Within PBEsol, the band of the skeletal bend at CH bonded to two C and Ru (2 modes per cell) at the reacting site after the step Ru(chd)(CO)3 → Ru(chd)(CO)2* + CO (chd = 1,3-cyclohexadiene) on hydroxylated α-Al2O3(0001) surface with 15.3 bridging OH groups per nm² (1.4 nm² surface cell) (remark: not checked against measurements; the product may have lower forms) is found to have an IR intensity per cell from the dynamic dipole normal to the surface of 26 km/mol.

Within r2SCAN+rVV10, hydroxylated monoclinic ZrO2(001), with 7.5 bridging OH per nm², after replacing 5.6 OH per nm² by F (1.07 nm² supercell) is found to have an average Bader charge, before surface modification, on surface Zr atoms that receive 1 added F of 2.66 e, a mean net atomic charge (Bader) after modification, surface Zr with 1 added F neighbours of 2.69 e, a mean d(Zr–O) of intact back bonds, pre-modification, surface Zr receiving 1 added F of 2.139 Å and a post-modification average Zr–O back-bond distance (unbroken bonds) at surface Zr sites with 1 added F of 2.137 Å.

Within PBEsol on HSE06 geometries, the model's 3 O atoms bonded to one Hf and one Si in the amorphous HfO2 in a stack of HfO2/SiO2/Si0.5Ge0.5(001) (channel strained to Si) (remark: atoms' shifts narrowly missed their lab check; one small model of the interface; the alloy is an ordered stand-in; includes this model's interface dipole) is found to have an average initial-state O 1s core-level shift relative to the mean binding energy inside the amorphous SiO2 on the top surface of the channel of -0.55 eV, a lowest oxygen 1s binding-energy shift without final-state effects, measured from the mean line position inside the amorphous SiO2 on the channel's upper surface of -1.10 eV and a maximum initial-state (IS) O 1s core-level binding-energy shift, with zero at the mean line inside the a-SiO2 film on the top surface of the channel of -0.12 eV.

Within PBE0-D3(BJ)/SMD//B3LYP-D4, the aqueous cleavage of the Si-N bond of Si(NH2)F2-N(SiH3)2 (a cluster model of silicon nitride) by two HF (3 further explicit waters, etchant at 1 mol/L, its parts already together, associative path) (remark: this method missed its lab check; the change with temperature is unreliable; rough, as its top isn't a saddle; ωB97M-V's Si-N barriers are far below those from measured etch rates) is found to have a base-10 logarithm of the per-bond Eyring rate in s⁻¹ at 80 °C and a pre-associated etchant concentration of 1 mol L⁻¹ of 5.7.

Within transition-state theory on RPBE with r2SCAN+rVV10's prefactor, a single Au adatom at a B step (with a triangular microfacet) of Al(111) (remark: the same calculation in r2SCAN+rVV10 missed its lab check on barriers; only a scale, as the barrier is under 3 kT) is found to have an on-terrace surface-diffusion hopping rate per path at 250 °C of 1.4e+11 s⁻¹ and an on-terrace surface-diffusion hopping rate per path at 400 °C of 2.4e+11 s⁻¹.

Within r2SCAN, a carbon interstitial (C_i) in β-N4Si3 (charge state -2) is found to have a C self-force constant along the softest principal axis of 20.1 eV/Å², an on-site force constant of C along the intermediate principal axis of 35.0 eV/Å² and a maximum principal value of the onsite force-constant tensor Φii of the carbon atom of 38.9 eV/Å².

Within TASK on r2SCAN geometries, AlP:Te (F-43m, N_Te = 3.8×10²⁰ cm⁻³, 1.56% of P sites) (periodically repeated neutral dopants, lattice constants fixed at the undoped r2SCAN values, no SOC) (remark: not checked against measurements) is found to have an EF relative to the CB edge of 0.227 eV.

The scandium–sulfur complex (Sc_Ga–S_N) in wurtzite GaN (charge +1, C3v symmetry, local vibrational mode: the 2nd highest of 2, mainly a stretch of Sc-S, in a phonon gap) was studied in r2SCAN (remark: its lab check passed, but had no case like this), where its harmonic vibrational frequency equals 391 cm-1 and its harmonic vibrational wavenumber after ³²S → ³⁴S isotopic substitution at the S atom of the defect equals 383 cm-1.